Calculated properties

According to r2SCAN+U, Cl4MnSn (space group Fdd2) has a ΔEf of -1.33 eV per atom.
At the r2SCAN+rVV10 level, Na3Ni10O20 (space group P-1) (remark: the magnetic order is undecided) shows a highest magnetic moment on any atom of 0.79 μB, a net magnetization of 0.03 T and an energetic preference for ferromagnetism over the lowest-lying alternative ordering of -2 meV per magnetic atom.